{"compound": "trigonal V3W5Cu2", "space_group": "#147", "method": "r²SCAN", "energy of formation [eV per atom]": -0.04}